Compound, Symmetry, System, Theory, Result
RbPtO₆I, No. 162, -, GGA-PBEsol, density of states within about 0.4 eV of the Fermi energy 0.491 states/eV per atom; energy difference ΔE with respect to the P312 ordered configuration 228.0 meV/atom
In₂Al₂SeS₃, No. 12, C2/m atomic arrangement with 40% mixed pairs, r²SCAN, density of states within about 0.4 eV of the Fermi energy 0.065 states/eV per atom; energy relative to the Cm ordering with 40% unlike pairs 0.022 meV/atom